Simulation summary

ZrFeCo4 (F-43m) was studied in DFT (r2SCAN), where its smallest cobalt–cobalt separation d_min equals 2.38 angstrom, its shortest Fe–Co distance equals 2.79 angstrom and its shortest Zr–Co distance equals 2.79 angstrom. hexagonal Ti3Ni3GeSi2 (P-62m) was studied in DFT (r2SCAN), where its shortest Ni–Si distance equals 2.31 angstrom, its shortest Ni–Ge distance equals 2.42 angstrom and its shortest Ti–Si distance equals 2.59 angstrom.